Computed values

| Crystal | Space group | System | Functional | Remark | Result |
|---|---|---|---|---|---|
| indium gallium oxide (amorphous, 1 In per 2 Ga) | - | O atom (bonded to 1 In and 2 Ga; 2.98 Å from the defect) at an O vacancy holding two H (charge 0; as two H on metals; the missing O was bonded to 2 In and 1 Ga; nearest metals Ga at 1.9 Å, Ga at 2.7 Å, In at 2.9 Å, Ga at 3.2 Å and In at 3.3 Å) | LAK on r2SCAN geometries | such values missed their lab check; a learned potential made the glass | quadrupole coupling C_Q of ¹⁷O 3.89 MHz |
| beta-Si3N4 | - | defect pair of Si-site P and Si-site Ge, net spin 1 μB at charge 0 and 0 μB at charge -1, in a metastable form at charge -1 | DD-r2SCAN | one charge is never the lowest (negative U) | transition level above valence band (0/-1) 5.02 eV; transition level below conduction band (0/-1) 1.93 eV |
| antimony-doped diamond (Fd-3m, 3.12% of C sites substituted, 5.5×10²¹ cm⁻³) | - | periodic array of neutral dopants, at the undoped r2SCAN lattice, no spin-orbit coupling | HSE06 on r2SCAN geometries | not checked against measurements | Fermi level above the conduction band edge (undoped host with as many electrons in rigid bands) 0.654 eV; density of states at the Fermi level (undoped host with as many electrons in rigid bands) 1.5e+22 per eV per cm³ |
| Ga1 N1 | - | defect pair of a Ga interstitial and Ga-site B, charge 0, spin 1/2, about Cs symmetry, nucleus: N with 1 B at 1.32 Å and 2 Ga at 1.88 Å, with the most spin | r2SCAN on HSE06 geometries | - | net spin on the atom (in its Voronoi cell) 0.314 electrons |
| bare Ta(110) | - | reaction SiH2Cl* → SiH2* + Cl* (further dissociation; following SiH2Cl2 → SiH2Cl* + Cl*; the grafted Si is bonded to three Ta of the surface), 1.23 nm² cell | r2SCAN+rVV10 | its electronic state is in doubt | zero-point correction to the activation barrier -0.03 eV; zero-point correction to the reaction energy 0.01 eV |
| monoclinic Ga2O3 | - | Ni interstitial, charge +2, 2 unpaired electrons, no free-carrier scattering, averaged over directions | PBEsol (partly with r2SCAN force constants) + T-matrix and Boltzmann transport | the same calculation in r2SCAN missed its lab check on dopants that give free carriers; the defect's scattering is probably a little low; leaves out scattering by the defect's spin or reorientation | threshold defect concentration (lowering the lattice thermal conductivity at 300 K by 10%) 2.8e+19 cm⁻³; threshold defect concentration (lowering the lattice thermal conductivity at 300 K by 50%) 5e+20 cm⁻³ |
| P63mc AlN containing 3.0×10²¹ cm⁻³ of Te_N substitutional defects (6.25% of N sites) | - | periodic array of neutral dopants, at the undoped r2SCAN lattice, no spin-orbit coupling | HSE06 on r2SCAN geometries | not checked against measurements | calculated band gap of the undoped host 5.584 eV |
| sphalerite (ZnS) | - | defect pair of Zn-site Al and Zn-site Al, charge 0 | DFT-r2SCAN | such values missed their lab check, which had only other elements | initial-state S 2p binding-energy shift from the perfect crystal (one atom 2.0 Å from the defect's centre) -0.16 eV; initial-state S 2p binding-energy shift from the perfect crystal (mean over 4 atoms 3.0 Å from the defect's centre) 0.08 eV; initial-state Zn 2p binding-energy shift from the perfect crystal (mean over 2 atoms 3.0 Å from the defect's centre) -0.05 eV; initial-state S 2p binding-energy shift from the perfect crystal (one atom 3.7 Å from the defect's centre) 0.00 eV; initial-state S 2p binding-energy shift from the perfect crystal (one atom 3.9 Å from the defect's centre, the lower in value of 2 sorts there) -0.17 eV; initial-state S 2p binding-energy shift from the perfect crystal (one atom 3.9 Å from the defect's centre, the higher in value of 2 sorts there) -0.10 eV |
| otherwise H-covered Si(110) | - | reaction SnH3* + H* → SnH2* + H2(g) (elimination from an adsorbed fragment; the group's H leaves with the other site's H) at two bonded surface atoms (Si-SnH3 and Si-H), 1.25 nm² cell | HSE06-D3(BJ)//r2SCAN+rVV10 | not checked against measurements; the path's product lies well above the lowest | reaction energy (to the separated products) 1.99 eV; reaction energy (to the adsorbed products, before desorption) 1.85 eV; desorption energy of the gaseous product 0.14 eV |
| F-containing Σ = 17 (530)[001] symmetrical tilt boundary in BCC Mo | - | interstitial, 1.15 solute atoms per nm² | DFT-r2SCAN | - | shortest F-Mo distance 2.10 Å; Bader charge of the F solute -0.82 e; expansion normal to the boundary, relative to the clean one 0.08 Å |
| α-Al2O3 | R-3c | Al-site Ag, charge -1, spin 1/2, about C1 symmetry, nucleus: O with 3 Al at 1.79 to 1.91 Å and 1 Ag at 2.08 Å, 2.08 Å from the atom with the most spin | DD-PBE0 on HSE06 geometries | - | isotropic ¹⁷O hyperfine coupling a -22.5 MHz; axial ¹⁷O hyperfine coupling b (A∥ = a + 2b) -11.1 MHz; quadrupole coupling eQVzz/h of ¹⁷O 1.89 MHz; net spin on the atom (in its Voronoi cell) 0.057 electrons |
| rhombohedral Ga1 In1 O4 Zn1 | R3m | Ga-site Ge, ordered model, charge +1, no free-carrier scattering, 1e20 defects/cm³, 300 K, relaxation-time approximation | HSE06 (partly with r2SCAN force constants) + T-matrix and Boltzmann transport | the same calculation in r2SCAN missed its lab check on dopants that give free carriers; the defect's scattering is probably a little low; the real, disordered material conducts heat much less well | phonon mean free path (below which 50% of the heat is carried) 150 nm |
| clean Ru(0001) surface | - | band of the twist of CH2 bonded to O and Ru (mixed with the rock of CH2 bonded to O and Ru; one mode per cell) at the reacting site after the step OMe* → H2C=O* + H* (earlier: OMe is adsorbed alone), 1.0 nm² cell | r2SCAN+rVV10 | the product may have lower forms | share of the named motion in the band 64 % |
| zinc-blende InP | F-43m | In on P's site, charge +2, spin 1, about C3v symmetry, nucleus: In with 3 P at 2.52 to 2.55 Å and 1 In at 2.85 Å, 2.85 Å from the atom with the most spin, mean of 3 alike | PBEsol on HSE06 geometries | the ground state is unsure | net spin on the atom (in its Voronoi cell) 0.163 electrons |
| O/RuAl(100) (Al-terminated surface) | - | the most weakly bound atom of an adsorbed layer of 5.6 O atoms/nm² (4 per cell), with the others left on the surface, most stable site | rev-vdW-DF2 | - | largest displacement of a host atom (in the cell, from all its O atoms together) 0.17 Å; strain energy of the host lattice (in the cell, from all its O atoms together) 1.00 eV |
| one W atom on a free-standing trigonal-prismatic (1H) TaS2 monolayer missing one S atom from its upper face | - | at its deepest site | rev-vdW-DF2 | - | height above the sheet's mid-plane -1.35 Å; Bader charge of W 0.57 e; Hirshfeld moment of W 0.14 μB; net spin moment 0.15 μB; shortest W-S distance 2.40 Å; shortest W-Ta distance 2.56 Å |
| clean Ir(111) surface | - | Cl atom (bonded to 3 Ir of the surface) of the adsorbed product of the step WCl5 → WCl4* + Cl*, coverage 0.98 per nm² | r2SCAN+rVV10 | the product may have lower forms | shortest bond length Cl-Ir (to the surface) 2.43 Å; longest bond length Cl-Ir (to the surface) 2.55 Å; height above the adsorbate-free surface's top heavy atom 1.9 Å |
| the transition state in the aqueous oxidation of the Si-H bond of SiH3-H by H2SO5 | - | 3 further explicit waters, etchant at 1 mol/L, its parts already together, one-step oxidation; at this point: Si-O forms, H-O forms, Si-H breaks, O-O breaks and 2 H transfers | B3LYP-D4/C-PCM | - | Si-H distance (bond to the leaving group) 1.596 Å; magnitude of the imaginary frequency 789 cm-1; Si-O distance (forming bond) 2.894 Å; angle between the forming bond and the bond to the leaving group 9 degrees |
| ferroelectric orthorhombic (Pca2_1) Hf0.5Zr0.5O2(111) sandwiched between short-circuited Ir(111) electrodes | - | 6 cation planes thick, ordered alloy, fcc Ir strained to fit the film, abrupt single-domain model, polarization counted from cubic fluorite, polarized from bottom to top, with one O vacancy just under cation plane 2 from the bottom (by its place in the cubic fluorite), on a site that is threefold in the bulk, one per 45 Å², neutral cell, planes counted from the interface that the polarization points away from | r2SCAN+rVV10 | not checked against measurements; the defect may be spread over several sites | mean cation Bader charge in cation plane 1 2.54 e; mean cation Bader charge in cation plane 2 2.65 e; mean cation Bader charge in cation plane 3 2.67 e; mean cation Bader charge in cation plane 4 2.67 e; mean cation Bader charge in cation plane 5 2.67 e; mean cation Bader charge in cation plane 6 2.55 e |
| the aqueous cleavage of the Ge-Ge bond of Ge(GeH3)(OH)2-GeH3 (a cluster model of germanium) by HF | - | 6 further explicit waters, etchant at 1 mol/L, associative path | ωB97M-V/SMD//B3LYP-D4 | this method missed its lab check; ωB97M-V's barriers for Ge and SiGe are far above those from measured etch rates | gas-phase electronic part of the Gibbs energy barrier at 25 °C 60.1 kJ/mol; continuum solvation part of the Gibbs energy barrier at 25 °C -8.0 kJ/mol; zero-point part of the Gibbs energy barrier at 25 °C 12.2 kJ/mol; thermal enthalpy part of the Gibbs energy barrier at 25 °C -3.7 kJ/mol; entropic (-TΔS) part of the Gibbs energy barrier at 25 °C 64.3 kJ/mol |
| the first intermediate in the aqueous cleavage of the Si-Si bond of SiH3-SiH3 (a cluster model of silicon) by water | - | 6 further explicit waters, in pure water, associative path; at this point: adduct | ωB97M-V/SMD//B3LYP-D4 | - | Si-Si Wiberg bond order (bond to the leaving group) 0.97; intrinsic atomic orbital charge on the central Si 0.52 e; intrinsic atomic orbital charge on the leaving Si 0.32 e; Si-O Wiberg bond order (new bond) 0.32 |
| one Hf atom on free-standing monolayer h-BN with a Stone-Wales defect | - | where it lands from below | r2SCAN+rVV10 | the atom heals the defect | Bader charge of Hf 0.72 e; Hirshfeld moment of Hf 0.09 μB; net spin moment 0.0 μB; shortest Hf-N distance 2.24 Å; shortest Hf-B distance 2.27 Å |
| bare CoSi2(111), ending in a Si-Co-Si trilayer | - | N atom (bonded to 2 N, and to Co of the surface) of intact adsorbed benzotriazole, coverage 0.91 per nm² | r2SCAN+rVV10 | - | shortest bond length N-N 1.33 Å; longest bond length N-N 1.34 Å; bond length N-Co (to the surface) 1.87 Å; height above the adsorbate-free surface's top heavy atom 1.4 Å |
| SiBr3I* → SiBr2I* + Br* on the Mo/Si-terminated (110) surface of tetragonal MoSi2 | - | - | harmonic transition-state theory on optB88-vdW//rev-vdW-DF2 | the same calculation in rev-vdW-DF2 missed its lab check on barriers; the barrier may be too low, as DFT didn't follow the whole path | log10 of the forward rate constant in s⁻¹ (200 °C) 9.1; log10 of the forward rate constant in s⁻¹ (300 °C) 9.7; log10 of the forward rate constant in s⁻¹ (400 °C) 10.1; log10 of the backward rate constant in s⁻¹ (300 °C, per site at unit coverages) 3.5; log10 of the reaction probability per collision from the gas (300 °C) 0.0 |